DFT results

CsLaS2 in R-3m, Sb substituting for S, 1 in 14 by MACE-MPA-0 (machine-learned potential) -> substitutional energy 3.07 eV
(010)-oriented PdNiSi$_{2}$ surface in Pmn2$_{1}$, no. 31, t$_{film}$ = 5.4 Å by WC -> WF 4.87 eV
ordered Ge$_{0.2}$Si$_{0.8}$ in Cm, no. 8, Al$_{\mathrm{Si}}$ defect (site 1 of 8), 1/24 substitution by GFN1-xTB (tight binding) -> computed electronic gap between occupied and empty levels 0.000 eV
SnGe3S4, sheet by DFT-PBEsol -> mixing energy relative to isostructural GeS and SnS sheets 7.846 meV per atom
Zr3NbMoWN6 in Cm by DFT (LDA) -> near-Fermi-level density of states (DOS, window half-width ≈ 0.4 eV) 0.311 states/eV per atom
Bi2Sb2S3Te3, neutral Te vacancy (site 2 of 3) in a sheet, 20-atom cell by DFT-r2SCAN (remark: doubtful) -> WF 5.42 eV
(10$\bar{1}$0)-oriented MgAl surface in R$\bar{3}$m, no. 166, t$_{film}$ = 9.6 Å by DFT-PBE (remark: doubtful) -> near-Fermi-level density of states (DOS, window half-width ≈ 0.2 eV) 0.418 states/eV per atom
sylvite (KCl), (001) surface plane, t$_{film}$ = 6.2 Å by PBE+D3(BJ) -> ionization potential (IP) 6.23 eV; vs expt.: KCl (Fm-3m): ionisation energy 8.72 eV (photoelectric threshold)
ordered Hf$_{0.5}$Zr$_{0.5}$N in Pm, no. 6, C$_{\mathrm{N}}$ defect (site 2 of 6), 8.33% C substitution by DFT-r2SCAN -> near-Fermi-level density of states (DOS, window half-width ≈ 0.4 eV) 0.291 states/eV per atom
BaNa2S2 in P-3m1, (11-20) surface, 6.8 Å film by DFT-PBEsol -> ionization potential (IP) 4.23 eV
(110)-oriented RuNiGe$_{2}$ surface in P4/mmm, no. 123, t$_{film}$ = 6.5 Å by DFT-PBE -> WF 4.55 eV
Ga$_{3}$AsP$_{2}$ in Cmc2$_{1}$, no. 36 by HSE06@PBE -> computed energy band gap 1.91 eV
(11$\bar{2}$0)-oriented InAlPAs surface in R3m, no. 160, t$_{film}$ = 8.2 Å by DFT-r2SCAN -> ionization potential (IP) 5.58 eV
CsRbO2 in Imm2 by DFT-PBEsol -> heat of formation -1.08 eV per atom
(010)-oriented TaWMo$_{2}$Si$_{8}$ surface in Cmm2, no. 35, t$_{film}$ = 11.8 Å by r²SCAN+rVV10 -> computed energy band gap 0.00 eV
(0001)-oriented trigonal Te surface in P3$_{1}$21, no. 152, t$_{film}$ = 11.9 Å by PBE+D3(BJ) (remark: doubtful: it includes the strain energy of another functional's geometry) -> surface formation energy 0.57 J m⁻²
HfSeTe in P3m1, no. 156, nanosheet, 3-layer-thick film by PBE+D3(BJ) (remark: doubtful) -> WF 4.74 eV
ordered HgS$_{0.5}$Se$_{0.5}$ in P3m1, no. 156, O$_{\mathrm{i}}^{0}$ defect, 36-atom cell, chemical potentials of the pure elements by WC (remark: doubtful: it includes the strain energy of another functional's geometry) -> formation energy -0.07 eV
LaYNb2O8 in C2, Mo substituting for Nb (site 2 of 2), 1 in 4 by HSE06+D3(BJ)-ATM -> computed largest gap near E$_{F}$ 2.270 eV, computed electronic gap between occupied and empty levels 1.842 eV, total magnetic moment per cell 1 Bohr magnetons, maximum atom-resolved spin moment 0.463 Bohr magnetons
Mg$_{3}$CdH$_{5}$F$_{3}$ in Amm2, no. 38, V$_{\mathrm{H}}^{0}$ defect (site 2 of 2), 24-site supercell by mBJ -> total magnetic moment per cell 1 Bohr magnetons, maximum atom-resolved spin moment 0.155 Bohr magnetons
Sc2Pt3Si2 in Pbam, (010) surface, 4.3 Å film by DFT-PBE (remark: doubtful: it includes the strain energy of another functional's geometry) -> surface formation energy 1.86 J m⁻²
ScIn3Te4 in I-42m, (100) surface, 8.3 Å film by DFT-PBE -> ionization potential (IP) 5.01 eV
YGaAlN$_{3}$ in P2$_{1}$, no. 4 by DFT-PBEsol -> average distance from Y to its 4 nearest neighbors 2.288 Å
WMoS4 in Cm, sheet, 2 layers by r²SCAN+rVV10 (remark: doubtful) -> ionization potential (IP) 5.56 eV
(001)-oriented PdSi surface in Pmmn, no. 59, t$_{film}$ = 20.0 Å by vdW-DF -> WF 3.95 eV
LiCuGa2S4 in I-42m, neutral Cu-on-Ga antisite, 32-atom cell, from the pure elements by DFT (LDA) (remark: doubtful: it includes the strain energy of another functional's geometry) -> formation energy 2.43 eV
(010)-oriented SnGe$_{2}$SeTe$_{2}$ surface in Cm, no. 8, t$_{film}$ = 10.4 Å by DFT-r2SCAN (remark: doubtful: it includes the strain energy of another functional's geometry) -> surface formation energy 0.27 J m⁻²
SnSiO4 in Cmmm, (010) surface, 9.7 Å film by DFT-PBE -> electron affinity χ 5.44 eV
SnSb$_{2}$Te$_{4}$ in R$\bar{3}$m, no. 166, nanosheet, thickness 1 layer by DFT-r2SCAN -> electron affinity χ 4.16 eV
cubic Laves phase TaCo$_{2}$, Zn$_{\mathrm{Co}}$ defect, 1/16 substitution by DFT-PBE -> substitutional energy 0.37 eV
Janus SnSSe, nanosheet, 2-layer-thick film by PBE+D3 (remark: doubtful) -> ionization potential (IP) 6.38 eV
(11$\bar{2}$0)-oriented NbMoN$_{2}$ surface in P6$_{3}$/mmc, no. 194, t$_{film}$ = 7.3 Å by DFT-PBE -> mean nearest-neighbour distance 2.107 Å, extent of the slab's atomic coordinates along the surface normal 5.751 Å, shortest nearest-neighbor distance 2.061 Å